Simulation summary

* ScCoAl2 [P4/mmm]: r2SCAN meta-GGA (remark: doubtful: the cell and its end members may not have kept one structure) energy of mixing from ScAl and CoAl in the Pm-3m structure 232.0 meV/atom